First-principles data

With r2SCAN on HSE06 geometries, we obtain for the (C_Al + H_i) complex in α-alumina (charge +1, spin 1/2, about C1 symmetry, nucleus: O with 1 C at 1.39 Å and 3 Al at 1.95 to 2.22 Å, 1.39 Å from the atom with the most spin) (remark: this charge is never the stable one; in a test radical the isotropic part was over 25% off the all-electron value) an isotropic ¹⁷O hyperfine coupling a of -21.5 MHz and an axial ¹⁷O hyperfine coupling b (A∥ = a + 2b) of -14.1 MHz.